First-principles data

compound	symmetry	case	theory	remark	calculated VBM–CBM gap [eV]	experimental value
Rb2TaBr6	Fm-3m	on the lattice of Cs2TaBr6	WC	-	0.00	-
Ca2Ga2O5	Ima2	-1.2% uniaxial strain parallel to [010]	HSEsol	-	3.93	-
Na2SiSe3	Cmc2_1	-	DFT-HSE06	-	3.19	-
Pt3Se4	C2/m	-	DFT-HSE06	-	0.00	-
BaCaSc4O8	F-43m	-	GW (G0W0 from r²SCAN)	-	5.59	-
calcium metatantalate (CaTa2O6)	P4/mmm	-	revTPSS	-	2.12	CaTa2O6 (phase not stated): band gap = 4.0 eV
C2H7N3O2	P-1	pressure: 4 GPa	rVV10	-	3.27	-
CaCoRuGe2	F222	F222 configuration	DFT-PBEsol	-	0.00	-
Sr3MnFeO7	I4mm	-	DFT-PBEsol	-	0.00	-
Zr4NO	I4_1md	-3% uniaxial strain parallel to [001]	TPSS	-	0.00	-
SrZnSi2O6	R-3	-	DFT-PBEsol	-	3.73	-
Mg2HgCdTe4	P3m1	-	DD-PBE0	-	1.19	-
Sr4V3O10	I4/mmm	-	DFT-PBEsol	not the ground state	0.00	-
Y2Ag5Si2	P4/mmm	constrained to the Y2Pd5Si2 lattice	DFT-HSE06	-	0.00	-
TaMoPt8	Cmmm	-	DFT (LDA)	-	0.00	-
BaCuPSe4	I-4	on the lattice of BaCuPS4	DFT-HSE06	-	2.20	-